compound & case & method & atomic volume [Å³ per atom] \\
\hline
double perovskite ScBa2SbO6 & (001) biaxial strain, ε = +2.25% & optB88-vdW & 14.8 \\